Simulation summary

[HSE06] Au2AgCuIn (R3m), (11-20) surface, 5.9 Å film: calculated bandgap energy = 0.0 eV
[r2SCAN] Ba4Mg5La (P4/mmm, No. 123): calculated bandgap energy = 0.0 eV
[r²SCAN+rVV10] (11-20)-oriented ZrNbAlC surface (P-6m2, No. 187), 6.3 Å thick film: calculated bandgap energy = 0.0 eV
[r²SCAN+D3(BJ)-ATM] (100)-oriented Cd2Hg2ZnTe5 surface (I-4m2, No. 119), 4.5 Å thick film: calculated bandgap energy = 1.8 eV
[HSE06+D3(BJ)] BSe (R-3m, No. 166), atomically thin sheet, thickness of 4 layers: calculated bandgap energy = 2.9 eV
[HISS] ThCr2Si2-type TbIr2Si2: calculated bandgap energy = 0.0 eV
[r²SCAN+rVV10] matlockite-type BiOBr, atomically thin sheet, thickness of 3 layers: calculated bandgap energy = 2.7 eV [experimental value: bulk BiOBr (P4/nmm): band gap 2.75 eV (indirect)]
[HISS] LaPt2SnP (P4/nmm, No. 129): calculated bandgap energy = 0.0 eV
[HSE06] PtSi (I4/mcm, No. 140): calculated bandgap energy = 0.0 eV [experimental value: PtSi (B31, Pnma): band gap 0 eV (a metal, no gap)]
[r2SCAN] (10-10)-oriented La2PtAs2 surface (P63/mmc, No. 194), 3.8 Å thick film: calculated bandgap energy = 0.2 eV
[PBEsol] SrNiO3 (Pnma), (001) surface, 5.3 Å film (remark: doubtful: the gap is so narrow that the bands may be crossed or inverted): calculated bandgap energy = 0.1 eV
[HSE06] Sc5CuSe2S6 (R3m): calculated bandgap energy = 2.1 eV
[HSE06] CrTiZrN3 (I4mm, No. 107): calculated bandgap energy = 0.0 eV
[vdW-DF-cx] Ti3VTe8 (R-3m), sheet, 2 layers: calculated bandgap energy = 0.0 eV
[HSE06] Sr2La2CoTe2O12 (R-3, No. 148) (remark: doubtful: two programs disagree under PBEsol): calculated bandgap energy = 4.0 eV
[r²SCAN+rVV10] (111)-oriented Rb2ZrBr6 surface (Fm-3m, No. 225), 12.3 Å thick film: calculated bandgap energy = 3.1 eV
[HISS+SOC] Y2IrSi2, thin (100)-oriented layer, ca. 13 Å thick, in the ordered crystal's own setting: calculated bandgap energy = 0.0 eV
[r2SCAN] (11-20)-oriented CsCdTlCl6 surface (P312, No. 149), 6.8 Å thick film: calculated bandgap energy = 2.5 eV
[r2SCAN] Ti2VPd8 (C2/m, No. 12): calculated bandgap energy = 0.0 eV
[revTPSS] (010)-oriented HgSbTeI surface (Cm, No. 8), 4.2 Å thick film: calculated bandgap energy = 1.8 eV
[vdW-DF3-opt2] Au2In2SnBi (R3m, No. 160): calculated bandgap energy = 0.0 eV
[r²SCAN+D3(BJ)+SOC] (100)-oriented PtCu3 surface (I4/mmm, No. 139), 5.6 Å thick film: calculated bandgap energy = 0.0 eV [experimental value: bulk PtCu3 (disordered fcc (A1), Fm-3m): band gap 0 eV (metallic, no gap)]
[HSE06] (110)-oriented Zr5Ru4Ni surface (P4/mmm, No. 123), 9.1 Å thick film: calculated bandgap energy = 0.0 eV
[HSEsol] (110)-oriented Mg4La2PtAg surface (Amm2, No. 38), 5.8 Å thick film: calculated bandgap energy = 0.0 eV
[HSE06] Mg3Ga2Al, (010) film, about 7 Å thick ({001} on the underlying tetragonal axes), with Cd for the outermost Mg: calculated bandgap energy = 0.0 eV
[HSE06] (001)-oriented Y5AuTe4 surface (I4/m, No. 87), 12.1 Å thick film: calculated bandgap energy = 0.0 eV
[HISS] La3YPo4 (Pm-3m): calculated bandgap energy = 0.0 eV
[HSE06] (100)-oriented GeSc2Te4 surface (I-4m2, No. 119), 5.9 Å thick film: calculated bandgap energy = 1.4 eV
[mBEEF] (010)-oriented Ga6P2As3Sb surface (Cm, No. 8), 12.0 Å thick film: calculated bandgap energy = 1.4 eV
[r2SCAN] Fr8Hg2AsP3 (Pm, No. 6): calculated bandgap energy = 0.5 eV
[rVV10] PuNiC2 (Amm2), (010) surface, 4.5 Å film: calculated bandgap energy = 0.0 eV
[HSEsol] CaNiPN (P4/nmm), (100) surface, 10.9 Å film: calculated bandgap energy = 0.0 eV